Simulation summary

Formula; System; Method; Relaxation volume in charge state +1 with the Fermi level at the valence band maximum [Å³]; Relaxation volume (charge state +1, electron reservoir at the CBM) [Å³]; Minimum dE_f/dε over defect orientations for biaxial tensile strain in the (001) plane, q = +1, EF at the VBM [meV/%]; Upper bound over defect orientations of the formation energy change per unit tensile biaxial strain in the (001) plane, charge +1, Fermi level at VBM [meV/%]; Strain sensitivity of the defect formation energy under [110] uniaxial tensile stress, signed minimum over orientations (q = +1, Fermi level at VBM) [meV/%]; Upper limit over orientations of the formation energy vs. tensile strain slope, uniaxial stress along [110], charge +1, Fermi energy at the valence band edge [meV/%]
diamond cubic silicon; fluorine interstitial adjacent to an oxygen interstitial, in its lowest form at each charge; DD-r²SCAN; 21.2; 18.5; -170; -157; -144; -3